DFT results

Compound & Space group & Theory & Magnetic moment [μB per atom] \\
\hline
V$_{3}$Cr$_{2}$O$_{6}$ & C2/m, no. 12 & r2SCAN+U & 0.00 \\
SnCo$_{4}$Hf$_{3}$ & P4/mmm, no. 123 & r2SCAN & 0.50 \\
Be$_{2}$LiRbCl$_{6}$ & P1, no. 1 & PBE & 0.00 \\
KNi2S3 & R-3m & r2SCAN+rVV10 & 0.00 \\
Pb2HfMoO6 & P-1 & r2SCAN+U & 0.00 \\
TaMgLi$_{3}$O$_{5}$ & P-1, no. 2 & PBE & 0.00 \\
ZrSr$_{2}$Cl$_{8}$ & C2/c, no. 15 & r2SCAN+rVV10 & 0.00 \\
FeMn$_{3}$Lu$_{2}$ & C2/m, no. 12 & PBE & 0.53 \\
MgIBr & I4$_{1}$22, no. 98 & r2SCAN & 0.00 \\
TiBa$_{2}$PoO$_{6}$ & R3m, no. 160 & HSE06 & 0.00 \\
ZnPt$_{2}$Li & Fm-3m, no. 225 & r2SCAN & 0.00 \\
FeTh$_{2}$Y & Cmcm, no. 63 & LDA & 0.00 \\